Compound & Space group & Method & Formation energy from the elements [eV atom⁻¹] \\
\hline
TaSi2C3 & Imm2 & DFT (r2SCAN) & 0.0 \\